First-principles data

Task: estimate the DFT (PBEsol) result for Sc4TiCd5 [P4/mmm].
Answer: heat of formation -0.24 eV per atom

Task: estimate the RPA@r2SCAN result for LiMgPtBi [F-43m].
Answer: heat of formation -0.51 eV per atom